First-principles data

crystal  system  theory  remark  Bader charge of the reacting O atom at the transition state [e]  Bader charge of the reacting H atom at the transition state [e]  Bader charge of the reacting Hf atom at the transition state [e]  Bader charge of the reacting Cl atom at the transition state [e]
amorphous SiO<sub>2</sub> with 4.1 OH/nm²  reaction O-H* + HfCl4 → O-HfCl3* + HCl at a full inhibitor layer of HCOOH (bound by HCOOH + OH* → CHO2* + H2O; 4.1 per nm²), less one molecule per cell,, 1.45 nm² supercell  r2SCAN+rVV10  one patch of a glass that a learned potential made; the slab has a lower form  -1.50  0.48  2.55  -0.49